formula & symmetry & method & remark & mean altermagnetic spin-splitting energy calculated with the HSE06 hybrid functional [eV] \\
\hline
LuTiO3 & Pnma & a test of r2SCAN+U's magnetic order (no splitting calculated) & not an altermagnet & 0.000 \\
Sr2ON2 & I41/amd & HSE06 & - & 0.093 \\
tetragonal Cr5Nb2W2O18 & P-421m & a test of r2SCAN+U's magnetic order (no splitting calculated) & - & 0.000 \\
tetragonal WTcO4 & I41md & a test of r2SCAN's magnetic order (no splitting calculated) & not an altermagnet & 0.000 \\
KCeCl3 & Pnma & a test of r2SCAN+U's magnetic order (no splitting calculated) & not an altermagnet & 0.000 \\
monoclinic MoSbO4 & Cc & a test of r2SCAN+U's magnetic order (no splitting calculated) & not an altermagnet & 0.000 \\
C-type FeP3O9 & - & a study of an altermagnet's splitting in HSE06 (with r2SCAN+U's k-mesh correction) & from a coarse k-mesh & 0.007 \\
monoclinic Li2NiCoO4 & C2/c & HSE06 & - & 0.079 \\